First-principles data

| compound | case | functional | ionization potential [eV] |
|---|---|---|---|
| SnSO4 | 2D sheet | HSE06@PBE | 8.77 |
| SnO | 2D sheet, εyy = +2.4%, other strain components zero, y in-plane and ⊥ shortest lattice vector | GGA-PBEsol | 5.43 |